P diffusion along the Σ11 (113)[1-10] symmetric tilt grain boundary in fcc Rh; PBEsol (remark: the same calculation in r2SCAN missed its lab check); total activation energy for diffusion along [1-10] 2.37 eV; total activation energy for diffusion along [33-2] 2.68 eV; activation energy difference relative to bulk diffusion, along the easiest direction -0.14 eV; activation energy in the easiest direction minus the bulk value, plus the segregation energy -0.78 eV
Ru self-diffusion along the (10-13)[1-210] symmetric tilt grain boundary in hcp Ru; RPBE (remark: the same calculation in r2SCAN missed its lab check); total activation energy for diffusion along [1-210] 2.74 eV; total activation energy for diffusion along [30-3-2] 4.31 eV; activation energy difference relative to bulk diffusion, along the easiest direction -2.16 eV
Nb diffusion along the Σ5 (210)[001] symmetric tilt grain boundary in fcc Ir; PBEsol (remark: the same calculation in r2SCAN missed its lab check; may depend on the cell's width); total activation energy for diffusion along [1-20] 3.33 eV; activation energy difference relative to bulk diffusion, along the easiest direction -1.51 eV; activation energy in the easiest direction minus the bulk value, plus the segregation energy -1.78 eV